With v2-sregTM, we obtain for the (101̄0) facet of CaLa₂Te₃ (P3̄m1) (11.7 Å film) a work function of 3.31 eV. Calculations on the (101) facet of Sc₅PtAu₄ (P4/mmm) (6.6 Å film) with HSE03 yield a work function of 3.39 eV.